Simulation summary

[LAK ΔSCF on r2SCAN geometries] low-density amorphous structure of InGaZnO4 at 5.24 grams per cubic centimetre, In atom (with a share of the trapped electrons; neighbours O at 2.13, 2.29 and 2.50 Å; nearest metal Zn at 3.02 Å; 3.78 Å from the defect) at interstitial H (charge -1; as a hydroxyl; nearest metals Zn at 2.5 Å, In at 2.7 Å, In at 2.9 Å, Zn at 3.0 Å and In at 3.4 Å) (remark: not checked against measurements; a learned potential made the glass; the structure isn't a minimum in HSE06; it may ionize in a larger cell; metals trap two of the electrons, and in HSE06 such forms are almost never as stable as charge +1; without the cell's charged background, about 0.2 eV higher per unit of positive charge): In 3d chemical shift in binding energy, referenced to the average of all In sites in the defect-free film = -1.21 eV